TaCu₃ (space group Fm3̄m, cubic) / r2SCAN / volume 13.0 Å³/atom
VGe2 (space group I4/mmm) / LDA / E_form -0.22 eV/atom
AgNCO (space group Cmcm, orthorhombic), (010) in-plane biaxial strain of +1.6%, no out-of-plane cell relaxation / MACE-MPA-0+D3(BJ) (machine-learned potential) (remark: without LO-TO splitting) / highest Γ-point phonon frequency 2027 cm^-1
Cs₂H₄AsP (space group Imm2, orthorhombic) / PBEsol / bulk elastic modulus 13 GPa
TaMo (space group Cmmm, orthorhombic) / r2SCAN / polycrystalline shear wave velocity 2.403 km/s / Debye temperature Θ_D from the average sound velocity 314.4 K
SrPt₂Zn₃ (space group P6/mmm, hexagonal), applied [112̄0]–[11̄00] shear of +3.38% / PET-MAD-S 1.6 (machine-learned potential) (remark: without LO-TO splitting) / highest Γ-point phonon frequency 228 cm^-1
Sc3SeTe2 (space group Immm) / HSE06 / volume 23.6 Å³/atom
HfS (hafnium monosulfide) (space group I4₁md, tetragonal), biaxial ε_∥ = -2%, (001) plane / r2SCAN / wavenumber of the lowest-lying optical phonon at the Brillouin zone centre (negative if imaginary) 127.8 cm^-1
ScInAlN₃ (space group P3m1, trigonal), uniaxial [11̄00] strain of -0.75% / PBEsol / strain energy 0.690 meV atom⁻¹ / applied uniaxial stress (σ > 0 for tension) -2.573 GPa
chalcopyrite copper gallium ditelluride (space group I4̄2d, tetragonal), uniaxial [110] strain of +3% / PBEsol / strain energy 5.227 meV atom⁻¹ / applied uniaxial stress (σ > 0 for tension) 2.061 GPa
LaPd₂B₂C (space group I4/mmm, tetragonal) / r2SCAN / room-temperature resistivity 22.3 uOhm cm
Ca4MgS5 (space group Immm) / revTPSS (remark: doubtful: it includes the strain energy of another functional's geometry) / E_form -2.11 eV/atom
Li₂AuSi (space group F4̄3m, cubic), fixed Li₂AuGe cell / PBEsol / λ 0.513 / electronic MFP λ_e (T = 300 K) 8.485 nm
Na₂LiRhCl₆ (space group R3, rhombohedral), uniaxial [0001] strain of -0.8% / r2SCAN+rVV10+SOC / calculated electronic band gap 2.26 eV
CdZn₂STeSe (space group C2, monoclinic) / GLLB-SC / electron effective mass 0.12 m_e
orthorhombic barium metasilicate / MACE-MPA-0 (machine-learned potential) / volume 16.8 Å³/atom